[r2SCAN] tetragonal TiBaO3, substitutional boron on the titanium site (B_Ti) (remark: the perfect host is probably unstable at 0 K; this charge state isn't settled): local moment on the B atom (charge +2, in its PAW sphere) = -0.01 μB